Simulation summary

compound & symmetry & system & theory & remark & formation energy E$_{f}$ [eV] \\
\hline
Nb4Pt5Ge5 & P1 & neutral Ge vacancy (4-fold site), 28-atom cell, from the pure elements & SevenNet-0 (machine-learned potential) & - & 2.61 \\
AuSbSe$_{3}$Sr & P2$_{1}$/m, no. 11 & neutral vacant Au site (VAu), 24-atom simulation cell, with respect to the elemental phases & MACE-MPA-0 (machine-learned potential) & - & 0.35 \\
AsGa$_{4}$Sb$_{3}$ & Cm, no. 8 & neutral vacant As site (VAs) (site 1 of 2), 32-atom simulation cell, with respect to the elemental phases & r²SCAN+D3(BJ)-ATM & - & 3.29 \\
TiPdGe & F-43m & neutral Pd vacancy, 48-atom cell, from the pure elements & DFT (PBEsol) & - & 2.23 \\
NbW & P4/nmm, no. 129 & neutral vacant Nb site (VNb), W-rich limit, 32-atom supercell & HSE06 hybrid DFT & doubtful: it includes the strain energy of another functional's geometry & 4.38 \\
Ag$_{2}$BaGeS$_{4}$ & I222, no. 23 & neutral vacant S site (VS), 32-atom simulation cell, with respect to the elemental phases & r2SCAN meta-GGA & - & 2.00 \\
B$_{2}$NbO$_{6}$Sr & R-3, no. 148 & neutral vacant B site (VB), 30-atom simulation cell, with respect to the elemental phases & SevenNet-0 (machine-learned potential) & - & 0.43 \\
Sc$_{3}$Si$_{2}$ & P4/mbm, no. 127 & neutral vacant Si site (VSi), Sc-rich limit, 30-atom supercell & PET-MAD-S 1.6 (machine-learned potential) & - & 0.72 \\
InK$_{2}$NaP$_{2}$ & C2/c, no. 15 & neutral interstitial H (H$_{\mathrm{i}}$), 24-atom simulation cell, with respect to the elemental phases & MACE-MPA-0 (machine-learned potential) & - & 0.27 \\
CoMo$_{5}$Nb$_{6}$ & C2/m, no. 12 & neutral vacant Mo site (VMo) (site 2 of 3), 24-atom simulation cell, with respect to the elemental phases & PET-OMat-S (machine-learned potential) & - & 2.70 \\
MoS$_{3}$TaTe & Imm2, no. 44 & neutral vacant S site (VS) (site 2 of 3), 24-atom simulation cell, with respect to the elemental phases & r2SCAN meta-GGA & doubtful: it includes the strain energy of another functional's geometry & 3.29 \\
FeN$_{3}$Sr$_{3}$ & P6$_{3}$/m, no. 176 & neutral interstitial Li (Li$_{\mathrm{i}}$), 28-atom simulation cell, with respect to the elemental phases & r²SCAN+rVV10 & doubtful: it includes the strain energy of another functional's geometry & 1.33 \\